formula & space group & case & functional & remark & result \\
\hline
Al3InPd4La2 & C222, #21 & neutral palladium-on-aluminum antisite (4-fold site), 30-site supercell & r2SCAN & - & density of states within about 0.4 eV of the Fermi level 0.622 states/eV per atom \\
NiCuLaGe2 & Cmme, #67 & silicon incorporated on the germanium sublattice (5-fold site), sublattice concentration 1/12 & PET-OMat-S (machine-learned potential) & - & substitution energy -0.03 eV \\
RhTaZr2 & P4/mmm, #123 & - & PBEsol+DMFT & - & computed band gap 0.00 eV \\
Mg2ScPd3 & P4/mmm & neutral Pd vacancy (next to 4 Mg, 6 Pd and 4 Sc), 24-atom cell & r2SCAN & - & density of states within about 0.4 eV of the Fermi level 0.453 states/eV per atom \\
MgZnSe2 & P1 & In substituting for Zn (site 2 of 3), 1 in 6 & LAK & doubtful & net spin moment of the cell 0.333 μB; largest spin moment on one atom 0.090 μB \\
SnIn4Ag15 & P4/mmm, #123 & neutral indium vacancy (site 2 of 2), 40-site supercell & BEEF-vdW & - & density of states within about 0.4 eV of the Fermi level 0.307 states/eV per atom \\
ZnIr3Ru2 & P4/mmm, #123 & manganese incorporated on the ruthenium sublattice, 12.5% Mn substitution & PBEsol & - & lattice constant a 2.696 Å; lattice constant c 11.24 Å; mean distance from the doped site to its 12 nearest neighbours 2.659 Å; change in volume per atom -0.605 % \\
AlAgMg2Se4 (100) surface & I-42m, #121 & film thickness 14.9 Å & HSE06 & - & electron affinity 4.52 eV \\